{"compound": "Ti(NMe2)4 adsorbed on bare monoclinic ZrO2(-111)", "system": "0.75 intact molecules per nm²", "method": "r2SCAN+rVV10", "shortest bond from adsorbate N to surface Zr [Å]": 2.29, "shortest bond from adsorbate Ti to surface O [Å]": 2.06, "largest change in Ti-N bond length on adsorption [Å]": 0.295, "largest change in C-N bond length on adsorption [Å]": 0.031, "largest change in C-H bond length on adsorption [Å]": 0.014}